Calculations on a Cd-on-Au substitution (Cd(Au)) in Mg6AuZn (#12) (1 out of 4) with DFT (r2SCAN) yield a mean density of states in a window of roughly ±0.4 eV centred on EF of 0.321 states/eV per atom.

With DFT-PBEsol, we obtain for Au substituting for Pt in TiCo2Pt (P4/mmm) (25% Au) a mean density of states in a window of roughly ±0.4 eV centred on EF of 0.938 states/eV per atom, a spin polarization near the Fermi level of -40.59 %, a M_tot per cell of 5.638 Bohr magnetons and a largest single-site spin moment (m_max) of 0.873 Bohr magnetons.

With DFT (LDA), we obtain for a Sn-on-Al substitution (Sn(Al)) in Ca2MgAl3 (#166) (1 out of 24) a mean density of states in a window of roughly ±0.4 eV centred on EF of 0.542 states/eV per atom.

Calculations on NiPtSi4 (P4/mmm) with DFT (LDA) yield a mean density of states in a window of roughly ±0.4 eV centred on EF of 0.302 states/eV per atom.